Computed values

Crystal  Space group  System  Method  Remark  Result
OCH3-terminated α-cristobalite SiO2(101) (4.9 OCH3/nm²)  -  N atom (in C6H6N; bonded to H and C, and to C of the surface; accepting an H bond from O, donating an H bond to O) of reacted aniline (split into C7H9N (with CH3 from the slab, with no bond to the surface) and H (on O)), adsorption density 0.61 nm⁻²  r²SCAN on r²SCAN+rVV10 geometries  other products may be lower  Bader charge on N in the ground state -1.25 e; Q_Bader of N (final state, incl. core-hole charge) -1.24 e; adsorbate's uptake of Bader electrons in response to core ionisation (overstates the charge transfer) 0.37
α-SnO  P4/nmm  F on O's site next to N on O's site, charge 0, atom: N with 4 Sn at 2.16 to 2.20 Å, 1 F at 2.75 Å and 3 O at 2.78 Å, part of the defect  r2SCAN meta-GGA  -  ground-state Bader charge of N -1.57 e
germanium (100) surface in the 2×1 reconstruction with one hydrogen atom bonded to each dimer atom  -  N atom (in C6H18N3Ti; bonded to 2 C and Ti; one of 3 alike) of the adsorbed product of the step Ge-H* + Ti(NMe2)4 → Ge-Ti(NMe2)3* + HNMe2, adsorption density 0.78 nm⁻²  r²SCAN on r²SCAN+rVV10 geometries  the product may have lower forms  Bader charge on N in the ground state -1.26 e; Q_Bader of N (final state, incl. core-hole charge) -1.19 e; adsorbate's uptake of Bader electrons in response to core ionisation (overstates the charge transfer) 0.26
clean (0001) surface of β-Si3N4  -  N atom (bonded to 2 C and Sn, and to Si of the surface; one of 2 alike) of intact adsorbed Sn(NMe2)4, adsorption density 0.67 nm⁻²  r²SCAN on r²SCAN+rVV10 geometries  the surface is metastable, as it has a lower form  Bader charge on N in the ground state -1.47 e; Q_Bader of N (final state, incl. core-hole charge) -1.31 e; adsorbate's uptake of Bader electrons in response to core ionisation (overstates the charge transfer) 0.25; initial-state N 1s CLS range over like atoms (max − min) 0.20 eV
TiN(111), with a full layer of NH in the places of the next N  -  surface N atom (bonded to H, and to C of the adsorbate; accepting 2 H bonds from N; 2.0 Å above the adsorbate-free surface's top heavy atom) beside reacted CO2 (turned into CHNO2 (with NH from the slab, on Ti)), coverage 1.08 per nm²  r²SCAN on r²SCAN+rVV10 geometries  an idealized termination; other products may be lower; the hole is probably overscreened in this small cell  Q_Bader of N (final state, incl. core-hole charge) -1.23 e
GaN(10-10) (clean surface)  -  surface N atom (bonded to 3 Ga, and to C of the adsorbate; level with the adsorbate-free surface's top heavy atom) beside intact adsorbed CO, adsorption density 1.01 nm⁻²  r²SCAN on r²SCAN+rVV10 geometries  -  Bader charge on N in the ground state -1.52 e; Q_Bader of N (final state, incl. core-hole charge) -1.31 e
AlN(10-10) (clean surface)  -  N atom (bonded to 2 C and Si, and to Al of the surface) of intact adsorbed SiH3(NiPr2), adsorption density 1.08 nm⁻²  r²SCAN on r²SCAN+rVV10 geometries  at best metastable, as a reacted form is lower  Bader charge on N in the ground state -1.56 e; Q_Bader of N (final state, incl. core-hole charge) -1.35 e; adsorbate's uptake of Bader electrons in response to core ionisation (overstates the charge transfer) 0.17
clean c-TaN(100) with a distorted structure  -  surface N atom (bonded to 2 Ta, and to C of the adsorbate; 0.8 Å above the adsorbate-free surface's top heavy atom) beside reacted CF2 (split into C (on N and Ta) and 2 × F (on Ta)), adsorption density 0.65 nm⁻²  r²SCAN on r²SCAN+rVV10 geometries  the thin slab distorts; the surface is metastable, as it has a lower form; other products may be lower  Bader charge on N in the ground state -1.32 e; Q_Bader of N (final state, incl. core-hole charge) -1.24 e